DFT results

Formula	Space group	Functional	Theoretical least direct gap [eV]	observed
geikielite (MgTiO3)	R-3, no. 148	HSE06	5.33	band gap = 3.7 eV (298 K)